Simulation summary

amorphous SiO₂ surface bearing 4.1 OH groups per nm², H2 adsorbed on a full inhibitor layer of 1,2,4-triazole (bound by triazole + OH* → C2H2N3* + H2O; 3.4 per nm²), A = 1.45 nm², P = 10 Pa / transition-state theory on HSE06-D3(BJ)//r2SCAN+rVV10 (remark: r2SCAN+rVV10 missed its lab check on layers' densities and losses; one patch of a glass that a learned potential made; the slab has a lower form) / log₁₀ of the equilibrium fractional surface coverage of the undissociated molecule at 250 °C, reactions excluded: -7.6